First-principles data

crystal & symmetry & system & functional & remark & result \\
\hline
Al$_3$DyCl$_{12}$ & P3$_1$12 & - & HSE06 & - & optical permittivity ε$_{opt}$ 2.46; RI 1.57; birefringence 0.017; electronic zero-frequency reflectivity R(0) 0.049; electronic polarisability 36.8 Å³ per formula unit \\
CaMgTi2O6 & R3 & - & r²SCAN & - & k²_max (thickness-shear mode) 1.8 %; max. e31,f (clamped film) 0.80 C/m2; energy harvesting figure of merit in the optimum orientation 3.3 GPa \\
chromium antimony triselenide & Pnma & at 600 K & r2SCAN+rVV10 & - & phonon thermal conductivity 1.1 W/m-K; isotope-pure lattice thermal conductivity (LTC) 1.1 W/m-K; phonon thermal conductivity for a grain size of 100 nm 0.94 W/m-K; lattice heat diffusivity 0.65 mm²/s; volumetric specific heat at constant volume 1.74 MJ/(m³ K); mode-heat-capacity-weighted average anharmonic linewidth as a percentage of frequency 3.5 \\
NaCl-type terbium monoarsenide & - & holes in the valence band & HSE06 & - & peak τ-scaled power factor σS²/τ at 300 K 1.7 ×10¹⁰ W/(m K² s); peak τ-scaled power factor σS²/τ at 600 K 5.4 ×10¹⁰ W/(m K² s); peak τ-scaled power factor σS²/τ at 900 K 10 ×10¹⁰ W/(m K² s) \\
TlKO$_2$ & R-3m & - & r²SCAN & - & vib. free energy (50 K) 42 meV atom⁻¹; vib. free energy (100 K) 39 meV atom⁻¹; vib. free energy (200 K) 23 meV atom⁻¹; vib. free energy (298 K) -1 meV atom⁻¹; vib. free energy (600 K) -119 meV atom⁻¹; vib. free energy (1000 K) -333 meV atom⁻¹ \\
ScGaO3 & C2/c & - & r²SCAN & - & vib. free energy (50 K) 71 meV atom⁻¹; vib. free energy (100 K) 70 meV atom⁻¹; vib. free energy (200 K) 63 meV atom⁻¹; vib. free energy (298 K) 49 meV atom⁻¹; vib. free energy (600 K) -29 meV atom⁻¹; vib. free energy (1000 K) -188 meV atom⁻¹ \\
dibasic sodium phosphate & P2$_1$/c & - & r²SCAN & without LO-TO splitting & ω$_{max}$(Γ) 2707 cm⁻¹ \\
MnWO4 & P2/c & - & r2SCAN+U and HSE06 & - & highest infrared-active longitudinal optical mode frequency 887 cm⁻¹ \\
monoclinic GeP & C2/m & holes & HSE06 with spin–orbit coupling & - & peak τ-scaled power factor σS²/τ at 300 K 7.1 ×10¹⁰ W/(m K² s); peak τ-scaled power factor σS²/τ at 600 K 16 ×10¹⁰ W/(m K² s); peak τ-scaled power factor σS²/τ at 900 K 24 ×10¹⁰ W/(m K² s) \\
VTi$_2$O$_4$ & Fdd2 & at 600 K & r2SCAN+U & - & percentage ratio of third-order to harmonic forces under classical thermal sampling 24; percentage share of four-phonon interactions in the scattering of heat-conducting phonons 6; off-diagonal contribution to lattice thermal conductivity in percent 14 \\
HfIn$_2$S$_3$ & P2$_1$/m & - & r2SCAN with spin–orbit coupling & The undoped crystal's own electrons and holes change the coefficient by 10 μV/K or more up to 10¹⁹ per cm³ at 300 K, up to 10²⁰ at 600 K and up to 10²⁰ at 900 K, and the second set's often at heavier doping and lower temperature too. Those values, of which some even have their sign reversed, hang on the gap, and on giving electrons and holes the same relaxation time. r2SCAN usually makes a gap too narrow. HSE06 gives these bands a gap of 0.11 eV & intrinsic Seebeck coefficient along the direction of highest electrical conductivity at 300 K 136 μV K⁻¹; intrinsic Seebeck coefficient along the direction of highest electrical conductivity at 600 K 92 μV K⁻¹; intrinsic Seebeck coefficient along the direction of highest electrical conductivity at 900 K 76 μV K⁻¹; undoped Seebeck coefficient along the second-best conducting direction at 300 K -187 μV K⁻¹; undoped Seebeck coefficient along the second-best conducting direction at 600 K -171 μV K⁻¹; undoped Seebeck coefficient along the second-best conducting direction at 900 K -170 μV K⁻¹ \\
Sn$_2$BaO$_3$ & Cmcm & - & r²SCAN & - & nearest-neighbour Sn–O distance 2.05 Å; nearest-neighbour Ba–O distance 2.71 Å \\
ZrIn$_3$F$_7$ & P1 & - & r2SCAN and r2SCAN+rVV10 & - & optical permittivity ε$_{opt}$ 4.08; ionic contribution to the dielectric constant 27.9; RI 2.02; birefringence 0.192; electronic zero-frequency reflectivity R(0) 0.114; electronic polarisability 23.3 Å³ per formula unit \\
perovskite strontium hafnium sulfide & - & - & r²SCAN & - & wavenumber shift per unit pressure of the highest-lying mode 5.7 cm-1/GPa; γ$_i$ of the highest-frequency mode 1.05; minimum mode Grüneisen parameter for frequencies at or above 50 cm-1 0.7; bulk modulus of elasticity 78 GPa \\
tetragonal Ru2Si3 & P-4c2 & holes & HSE06 with spin–orbit coupling & - & thermoelectric power (TEP) at 900 K with doping of 1e+18 per cubic centimetre 475 μV K⁻¹; thermoelectric power (TEP) at 900 K with doping of 1e+19 per cubic centimetre 347 μV K⁻¹; thermoelectric power (TEP) at 900 K with doping of 1e+20 per cubic centimetre 177 μV K⁻¹; thermoelectric power (TEP) at 900 K with doping of 1e+21 per cubic centimetre 88 μV K⁻¹ \\
NbLi$_5$O$_5$ & C2/c & - & r²SCAN & - & Li root mean square displacement (1D RMSD) at 0 K 0.083 Å; Nb root mean square displacement (1D RMSD) at 0 K 0.033 Å; O root mean square displacement (1D RMSD) at 0 K 0.059 Å \\
AgC2O2 & P21/c & - & r2SCAN+rVV10 and r2SCAN & - & effective LO phonon energy ħω_LO 31 meV \\
In$_2$SrAs$_2$O$_7$ & R32 & - & r²SCAN & has imaginary modes & optical permittivity ε$_{opt}$ 3.12; RI 1.77; birefringence 0.099; electronic zero-frequency reflectivity R(0) 0.077; electronic polarisability 22.3 Å³ per formula unit; highest infrared-active longitudinal optical mode frequency 891 cm⁻¹ \\
Ba6ZrS8 & Fm-3m & - & r2SCAN+rVV10 and r2SCAN & - & vibrational frequency with the highest IR intensity 200 cm⁻¹; intensity of the strongest IR band 2210 km/mol; total IR intensity 6229 km/mol; highest infrared-active longitudinal optical mode frequency 285 cm⁻¹ \\
PbS2 & Pa-3 & - & r2SCAN+rVV10 & - & formation energy relative to the convex hull 73 meV atom⁻¹; cohesive energy (E$_{coh}$) 3.46 eV per atom; ρ$_{calc}$ 5.52 g/cm³; ΔH$_f$ (incl. SOC) -0.298 eV per atom \\
Ca2NiTiO6 & R-3 & - & r2SCAN+U & - & highest infrared-active longitudinal optical mode frequency 739 cm⁻¹ \\
SnCdAg$_2$Se$_2$S$_2$ & Fmm2 & holes in the valence band & r2SCAN with spin–orbit coupling & The undoped crystal's own electrons and holes change the coefficient by 10 μV/K or more up to 10¹⁹ per cm³ at 600 K and up to 10²⁰ at 900 K, and the second set's often at heavier doping and lower temperature too. Those values, of which some even have their sign reversed, hang on the gap, and on giving electrons and holes the same relaxation time. r2SCAN usually makes a gap too narrow. HSE06 gives these bands a gap of 0.91 eV & thermoelectric power (TEP) at 300 K with doping of 1e+18 per cubic centimetre 489 μV K⁻¹; thermoelectric power (TEP) at 300 K with doping of 1e+19 per cubic centimetre 297 μV K⁻¹; thermoelectric power (TEP) at 300 K with doping of 1e+20 per cubic centimetre 139 μV K⁻¹; thermoelectric power (TEP) at 300 K with doping of 1e+21 per cubic centimetre 77 μV K⁻¹ \\
TaSr$_3$LiO$_6$ & R-3c & - & r²SCAN & - & theoretical band gap E$_g$ 4.35 eV \\
Ni4Nb2O9 & Pbcn & at 600 K & r2SCAN+U & - & phonon thermal conductivity 3.0 W/m-K; isotope-pure lattice thermal conductivity (LTC) 3.1 W/m-K; phonon thermal conductivity for a grain size of 100 nm 2.6 W/m-K; lattice heat diffusivity 0.84 mm²/s; volumetric specific heat at constant volume 3.63 MJ/(m³ K); mode-heat-capacity-weighted average anharmonic linewidth as a percentage of frequency 4.9 \\